{"formula": "γ-MgH2", "sg": "Pbcn", "case": "-1% biaxial strain in the (001) plane", "xc": "vdW-DF-cx", "harmonic mean of the directional hole effective masses [m0]": 1.335, "energy relative to the unstrained structure [meV per atom]": 0.608, "mean in-plane stress (negative in compression) [GPa]": -0.996}
{"formula": "Ba₂O₆PbZr", "sg": "Fm3̄m, no. 225", "case": "+1.5% biaxial strain in the (111) plane", "xc": "DFT (PBEsol)", "remark": "doubtful", "harmonic mean of the directional hole effective masses [m0]": 1.272}
{"formula": "ilmenite cadmium metastannate", "case": "+2.4% uniaxial strain along [0001]", "xc": "DFT (PBEsol)", "remark": "doubtful", "harmonic mean of the directional hole effective masses [m0]": 2.378}
{"formula": "CdMgSeTe", "sg": "Pmm2, no. 25", "xc": "MS2", "harmonic mean of the directional hole effective masses [m0]": 0.349}
{"formula": "Al₃InO₈Zn₂", "sg": "R3̄m, no. 166", "case": "at 8 GPa", "xc": "DFT (PBE)", "harmonic mean of the directional hole effective masses [m0]": 1.843}
{"formula": "BiCa₂NbO₆", "sg": "Amm2, no. 38", "xc": "DFT (r2SCAN)", "remark": "doubtful", "harmonic mean of the directional hole effective masses [m0]": 1.674}
{"formula": "8H-ZnS", "sg": "P63mc", "case": "+2% biaxial strain in the (0001) plane", "xc": "DFT-LDA", "harmonic mean of the directional hole effective masses [m0]": 0.353, "lab value": "unstrained ZnS (wurtzite, P63mc): hole mass 0.6 m_e"}
{"formula": "GeS₆TaV", "case": "2D sheet, +1.5% uniaxial strain in its plane, at right angles to a shortest lattice vector", "xc": "DFT-LDA", "remark": "doubtful: the gap is so narrow that the bands may be inverted", "harmonic mean of the directional hole effective masses [m0]": 0.590}
{"formula": "CdMgO₄Zn₂", "sg": "Amm2, no. 38", "case": "-0.8% uniaxial strain along [010]", "xc": "DFT (PBEsol)", "harmonic mean of the directional hole effective masses [m0]": 0.492, "energy relative to the unstrained structure [meV per atom]": 0.282, "uniaxial stress (tension positive) [GPa]": -0.725}
{"formula": "BaCaF₄", "sg": "R3̄m, no. 166", "case": "+1.5% biaxial strain in the (11-20) plane", "xc": "PBE+D3", "remark": "doubtful", "harmonic mean of the directional hole effective masses [m0]": 3.402}
{"formula": "lithium nitride hydride", "sg": "I4₁/a, no. 88", "case": "-2% biaxial strain in the (100) plane", "xc": "revPBE+D3(BJ)", "harmonic mean of the directional hole effective masses [m0]": 2.292}
{"formula": "Ba3Zr2S7", "sg": "I4/mmm", "case": "-2.4% biaxial strain in the (001) plane, other dimensions held", "xc": "r²SCAN+D3(BJ)-ATM", "harmonic mean of the directional hole effective masses [m0]": 0.823, "energy relative to the unstrained structure [meV per atom]": 17.49, "mean in-plane stress (negative in compression) [GPa]": -4.682}
{"formula": "GeO₄Si", "sg": "P2₁/c, no. 14", "case": "+2% uniaxial strain along [001]", "xc": "DFT (PBE)", "harmonic mean of the directional hole effective masses [m0]": 1.403, "energy relative to the unstrained structure [meV per atom]": 3.124, "uniaxial stress (tension positive) [GPa]": 5.949}
{"formula": "BiGe₂S₅Sb", "sg": "P3m1, no. 156", "xc": "DFT-LDA", "remark": "doubtful", "harmonic mean of the directional hole effective masses [m0]": 0.439}
{"formula": "In3Ga3Al2N8", "sg": "Cm", "case": "+3% biaxial strain in the (100) plane, other dimensions held", "xc": "DFT (PBE)", "harmonic mean of the directional hole effective masses [m0]": 0.305, "energy relative to the unstrained structure [meV per atom]": 24.74, "mean in-plane stress (negative in compression) [GPa]": 9.493}
{"formula": "SbScSeTe₂", "sg": "P2₁/m, no. 11", "case": "-4.5% biaxial strain in the (001) plane, other dimensions held", "xc": "DFT (PBEsol)", "harmonic mean of the directional hole effective masses [m0]": 0.378}
{"formula": "W3MoSe8", "sg": "Imm2", "case": "-1% biaxial strain in the (001) plane", "xc": "PBE+D3(BJ)", "harmonic mean of the directional hole effective masses [m0]": 0.838, "energy relative to the unstrained structure [meV per atom]": 1.919, "mean in-plane stress (negative in compression) [GPa]": -1.498}
{"formula": "Cd2ZnSe3", "sg": "I-4m2", "case": "+1% biaxial strain in the (001) plane", "xc": "DFT (PBE)", "harmonic mean of the directional hole effective masses [m0]": 0.170, "energy relative to the unstrained structure [meV per atom]": 0.704, "mean in-plane stress (negative in compression) [GPa]": 0.487}
{"formula": "MgO₆Sr₂Te", "sg": "Fm3̄m, no. 225", "case": "on the lattice of MgBa2TeO6", "xc": "LAK", "remark": "doubtful", "harmonic mean of the directional hole effective masses [m0]": 1.253}
{"formula": "anhydrous calcium sulfate", "sg": "F4̄3m, no. 216", "case": "at 2 GPa", "xc": "SCAN", "remark": "doubtful: the differences between the cells may be largely numerical noise or rounding", "harmonic mean of the directional hole effective masses [m0]": 3.836}
{"formula": "B6O", "sg": "R-3m", "case": "+1.6% uniaxial strain along [1-100], other dimensions held", "xc": "DFT (PBEsol)", "remark": "doubtful", "harmonic mean of the directional hole effective masses [m0]": 0.532}
{"formula": "InGaN2", "sg": "P3m1", "case": "-3% biaxial strain in the (11-20) plane", "xc": "DFT (r2SCAN)", "harmonic mean of the directional hole effective masses [m0]": 0.278, "energy relative to the unstrained structure [meV per atom]": 22.38, "mean in-plane stress (negative in compression) [GPa]": -8.727}
{"formula": "wurtzite magnesium monoxide", "sg": "P6₃mc, no. 186", "case": "at 6 GPa", "xc": "PW91", "harmonic mean of the directional hole effective masses [m0]": 0.874}
{"formula": "lanarkite (O₅Pb₂S)", "case": "-2% uniaxial strain along [010]", "xc": "DFT (PBE)", "harmonic mean of the directional hole effective masses [m0]": 2.054, "energy relative to the unstrained structure [meV per atom]": 1.132, "uniaxial stress (tension positive) [GPa]": -1.123}
{"formula": "ScGaAlN3", "sg": "I4mm", "xc": "DFT (PBEsol)", "remark": "doubtful", "harmonic mean of the directional hole effective masses [m0]": 0.319}
{"formula": "kyawthuite (bismuth antimonate)", "case": "+2.4% shear strain between [010] and [001]", "xc": "PBEsol+D3(BJ)", "remark": "doubtful", "harmonic mean of the directional hole effective masses [m0]": 2.019}
{"formula": "Cl₆Cs₂PbSn", "sg": "P4/mmm, no. 123", "case": "+0.75% shear strain between [110] and [001]", "xc": "DFT (PBE)", "harmonic mean of the directional hole effective masses [m0]": 0.161, "energy relative to the unstrained structure [meV per atom]": 0.032, "shearing stress (τ) [GPa]": 0.041}
{"formula": "GaAlP2", "sg": "Pmc21", "xc": "AM05", "harmonic mean of the directional hole effective masses [m0]": 0.347}
{"formula": "CdS₃Zn₂", "sg": "P3m1, no. 156", "xc": "mBJ", "harmonic mean of the directional hole effective masses [m0]": 0.796}
{"formula": "Cs₂PbSe₃", "sg": "C2/m, no. 12", "case": "at 6 GPa", "xc": "GLLB-SC", "harmonic mean of the directional hole effective masses [m0]": 0.414}
{"formula": "dirubidium selenide", "sg": "P6₃/mmc, no. 194", "case": "at 0.5 GPa", "xc": "WC", "harmonic mean of the directional hole effective masses [m0]": 0.578}
{"formula": "Cl₆PbSi", "sg": "C2, no. 5", "case": "-1.2% uniaxial strain along [100]", "xc": "RPBE+D3", "harmonic mean of the directional hole effective masses [m0]": 2.506}